DFT results

At the r2SCAN level, BMn4 [I4/mcm] shows a ρ of 6.59 g cm⁻³, an energy relative to competing phases of 121 meV/atom, a cohesive energy per atom of 3.89 eV/atom and an electronic density of states at the Fermi level N(EF) of 0.34 per eV per atom. In the lab, BMn4 (orthorhombic, Fddd) shows a density of 6.87 g/cm³ (theoretical density).
At the r2SCAN+U level, CoIn2CrO6 [P21/c] shows a ρ of 7.11 g cm⁻³ and an energy relative to competing phases of 73 meV/atom.